potassium ferrate(V) (K₃FeO₄) (Pnma) by r2SCAN+U => energy above hull 3 meV/atom, density 2.93 g/cm³
Al2 La2 Pd1 Pt1 (Pmc2₁) by r2SCAN meta-GGA => mean Bader basin volume (La) 22.1 Å³, mean Bader basin volume (Pd) 28.2 Å³, mean Bader basin volume (Pt) 32.7 Å³, mean Bader basin volume (Al) 13.1 Å³
C3 Hf2 S3 Ti4 (C2/c) by r2SCAN meta-GGA => nearest neighbours (Ti–C) 2.16 Å, nearest neighbours (Hf–C) 2.23 Å, nearest neighbours (Ti–S) 2.56 Å
Ge1 Se2 Y3 (Immm) by r2SCAN meta-GGA => field gradient Vzz (Ge) 2.53 ×10²¹ V/m², field gradient's asymmetry (Ge) 0.54, quadrupole coupling size (Ge) 12.0 MHz, highest NQR line (Ge) 1.95 MHz, field gradient Vzz (Se) -1.97 ×10²¹ V/m², field gradient's asymmetry (Se) 0.40
Mn15SnO24 (R-3) by r2SCAN+U => mean Bader basin volume (Mn) 8.6 Å³, mean Bader basin volume (Sn) 9.7 Å³, mean Bader basin volume (O) 12.3 Å³
Ba1 Bi2 O6 Sr1 (P2₁) by r2SCAN meta-GGA => distance to the next valence band 0.00 eV
KBa2CeF8 (I-4m2) by r2SCAN+U => nearest neighbours (Ce–F) 2.43 Å, nearest neighbours (Ba–F) 2.66 Å, nearest neighbours (K–F) 2.71 Å
As1 Au1 Si1 (C2) by r2SCAN shifted to the HSE06 gap => refractive index at 589 nm (at 40° from a) 4.21, refractive index at 589 nm (along b) 4.98, refractive index at 589 nm (at 11° from c) 5.55
CsCuBe2F8 (R-3) by r2SCAN meta-GGA => nearest neighbours (Be–F) 1.49 Å, nearest neighbours (Cu–F) 1.89 Å, nearest neighbours (Cs–F) 3.01 Å
In3 Pd2 Ru1 (P4/mmm) by r2SCAN meta-GGA => absorption of a small sphere in water (400 to 700 nm) 23 μm²/μm³, absorption of a small sphere in water (700 to 1350 nm) 6.7 μm²/μm³
Cr1 S6 Ti2 Zr1 (R3) by r2SCAN meta-GGA => site moments (Cr) 2.94 μB, site moments (Zr) 0.06 μB
Ba1 Ir2 Sb2 (P2₁/m) by r2SCAN meta-GGA => states at the Fermi level per eV per atom of its element (Ba 5d) 0.36, states at the Fermi level per eV per atom of its element (Ir 5d) 0.59, states at the Fermi level per eV per atom of its element (Sb 5s) 0.031, states at the Fermi level per eV per atom of its element (Sb 5p) 0.34
Fe3 Ta1 V2 (P4/mmm) by r2SCAN meta-GGA => nearest neighbours (V–Fe) 2.51 Å, nearest neighbours (Ta–Fe) 2.68 Å
barium thiosilicate (Ba₂SiS₄) (Ama2) by r2SCAN+rVV10 => mean electron mass 0.99 electron masses
V₂CAs MAX phase by r2SCAN meta-GGA => interband ε2 (3 eV) 9.8, interband ε2 (5 eV) 15
Co1 N1 Sr2 (P4/mmm) by r2SCAN+rVV10 => absorption of a small sphere in water (400 to 700 nm) 28 μm²/μm³, absorption of a small sphere in water (700 to 1350 nm) 12 μm²/μm³